Calculations on Ta2Nb2Mn (space group Fmmm, no. 69) with r²SCAN yield a V/N of 16.4 Å³/atom.
With GGA-PBEsol, we obtain for CoBiS (space group Pmn21) (+2.25% biaxial strain in the (010) plane, other dimensions held) a computed band gap of 0.00 eV.
Calculations on KRbMg3GeP4 (space group P2, no. 3) (-2.4% [001] uniaxial strain) with GGA-PBEsol yield a computed direct gap E_g,dir of 1.246 eV.
With HSE, we obtain for ScSnTe (space group P4/nmm, no. 129) a lowest zone-center optical phonon frequency (negative if imaginary) of -29.11 cm^-1.
Calculations on TiV2TaSi4 (space group Pmm2, no. 25) with HSE (remark: doubtful: it includes the strain energy of another functional's geometry) yield a ΔH_f of -0.38 eV atom⁻¹.
Calculations on InGa2P2Bi (space group Cm, no. 8) with r²SCAN yield a theoretical density of 5.717 g cm⁻³, a mean nearest-neighbour distance of 2.454 Å, a unit cell dimension a of 13.70 Å, a unit-cell parameter b of 4.154 Å, a unit-cell edge length c of 5.917 Å and a conventional unit cell angle β of 115.1 degrees.
With r²SCAN, we obtain for NaNCO (space group Cmcm) a static k value of 5.1.
Calculations on YLu3Zr2P6 (space group Amm2, no. 38) ((010) biaxial strain, ε_∥ = +1.5%, ε_⊥ = 0) with PET-OMAD-S (machine-learned potential) yield a lowest zone-center optical phonon frequency (negative if imaginary) of 52.67 cm^-1.
Calculations on KTlGeCl5Br (space group Imm2, no. 44) (at the lattice parameters of RbTlGeCl5Br) with GGA-PBEsol (remark: without LO-TO splitting) yield a maximum zone-center phonon frequency (no LO-TO splitting) of 300 cm^-1.
With EAM (force field), we obtain for Ag10PtAu (space group Fmmm, no. 69) ((100) biaxial strain, ε_∥ = +3%, ε_⊥ = 0) a strain-induced change in total energy of 19.04 meV/atom and a mean in-plane stress σ_∥ (positive = tensile) of 5.529 GPa.
Calculations on Rh5Pb (space group P2/m, no. 10) with r²SCAN yield a density of states within about 0.4 eV of the Fermi energy of 1.235 states/eV per atom and a largest normal-mode wavenumber at the simulation cell's Brillouin-zone center of 216.1 cm^-1.
Calculations on LuAuSSe (space group R-3m, no. 166) with GGA-PBEsol yield a m_e* of 0.20 mₑ.